1. CHCHCHC* + O* → CCHCHC* + OH* on Pt(111): rev-vdW-DF2 C-H bond length in the transition state (breaking bond) 1.38 Å, transition-state H–O distance for the bond being formed 1.33 Å, rigid-slab imaginary frequency at the first-order saddle point, given as a positive number 1648 cm^-1, net Bader charge of the adsorbate at the transition state -0.83 e, ZPE difference between transition state and initial state -0.17 eV